{"formula": "ordered Cd₀.₂₅Zn₀.₇₅Se₀.₂₅S₀.₂₅Te₀.₅", "sg": "P3m1, trigonal", "case": "2:2 superlattice", "xc": "PET-OMat-S+D3(BJ) (machine-learned potential)", "enthalpy of formation [eV atom⁻¹]": -0.47}
{"formula": "LaScAl2O6", "sg": "P4/mmm", "case": "1 + 1 superlattice", "xc": "SevenNet-l3i5 (machine-learned potential)", "enthalpy of formation [eV atom⁻¹]": -3.06}
{"formula": "B₂CTe", "case": "2D sheet", "xc": "rev-vdW-DF2", "enthalpy of formation [eV atom⁻¹]": 0.85}
{"formula": "ordered SnTe₀.₂₅S₀.₂₅Se₀.₅", "sg": "P4/mmm, tetragonal", "case": "2:2 superlattice", "xc": "DFT-PBEsol", "enthalpy of formation [eV atom⁻¹]": -0.42}
{"formula": "ordered In₀.₅Al₀.₂₅Ga₀.₂₅Sb", "sg": "R3m, rhombohedral", "case": "1:1 superlattice", "xc": "DFT-PBE", "enthalpy of formation [eV atom⁻¹]": -0.12}
{"formula": "PtNiPdFe", "sg": "P4/mmm, tetragonal", "case": "2:2 superlattice", "xc": "MACE-MPA-0 (machine-learned potential)", "enthalpy of formation [eV atom⁻¹]": -0.11}
{"formula": "HfZrTi2N2", "sg": "Pm", "case": "1 + 1 superlattice", "xc": "DFT-PBE", "enthalpy of formation [eV atom⁻¹]": -1.22}
{"formula": "Bi₂MnTe₄", "case": "2D sheet", "xc": "vdW-DF-cx", "remark": "doubtful: it includes the strain energy of another functional's geometry", "enthalpy of formation [eV atom⁻¹]": -0.09}